formula; space group; case; method; remark; result
delta-NbH₂; -; -; WC; -; density of states within about 0.4 eV of the Fermi level 0.355 states/eV per atom
TaSnSe4; P-3m1; neutral Sn vacancy, 24-atom cell; r²SCAN+rVV10; -; density of states within about 0.4 eV of the Fermi level 0.599 states/eV per atom
zirconium tantalum carbide (ZrTa₂C₃); No. 11; -; r²SCAN+D3(BJ)-ATM; -; density of states within about 0.4 eV of the Fermi level 0.268 states/eV per atom
V2S2SeTe; P3m1; In substituting for V (next to 3 Se and 3 Te), 25% In; r2SCAN; -; "density of states within about 0.4 eV of the Fermi level 0.435 states/eV per atom; spin polarisation near the Fermi level -15.81 %; net spin moment of the cell 2.685 μB; largest spin moment on one atom 0.933 μB"
ruthenium phosphide (Ru₂P); No. 225; -; vdW-DF-cx; -; density of states within about 0.4 eV of the Fermi level 1.122 states/eV per atom
LiGdAg₂ intermetallic; No. 123; -; WC; -; "density of states within about 0.4 eV of the Fermi level 1.026 states/eV per atom; spin polarisation near the Fermi level -39.64 %; largest spin moment on one atom 7.085 μB"
scandium titanium nitride (Sc₃TiN₄); No. 221; -; PBEsol; -; density of states within about 0.4 eV of the Fermi level 0.166 states/eV per atom
A15 Nb₃Sn; -; substitutional Bi impurity at the Sn site (BiSn), 1 in 8; LDA; doubtful; density of states within about 0.4 eV of the Fermi level 1.013 states/eV per atom
Ca3Au; Pnma; -; r2SCAN; -; density of states within about 0.4 eV of the Fermi level 0.787 states/eV per atom
LaPt₃Ga₂ intermetallic; No. 191; -; LDA; -; density of states within about 0.4 eV of the Fermi level 0.410 states/eV per atom
Ge-IV; -; -; PBEsol; -; density of states within about 0.4 eV of the Fermi level 0.223 states/eV per atom
antiperovskite Sc3AlC; Pm-3m; neutral Al-on-C antisite, 40-atom cell; vdW-DF-C09; -; density of states within about 0.4 eV of the Fermi level 0.507 states/eV per atom
NiZnAl₄ intermetallic; No. 97; -; PBEsol; -; density of states within about 0.4 eV of the Fermi level 0.343 states/eV per atom
molybdenum tin sulfide (MoSn₃S₈); No. 166; substitutional Br impurity at the S site (BrS) (next to 3 Sn), 6.25% Br; MS2; doubtful; density of states within about 0.4 eV of the Fermi level 0.295 states/eV per atom
fcc Li; -; -; PBE+D3(BJ); -; density of states within about 0.4 eV of the Fermi level 0.478 states/eV per atom
ordered WGe₀.₅Si₁.₅; No. 39; substitutional Al impurity at the Si site (AlSi) (next to 5 Si and 5 W), 16.7% Al; vdW-DF-cx; -; density of states within about 0.4 eV of the Fermi level 0.237 states/eV per atom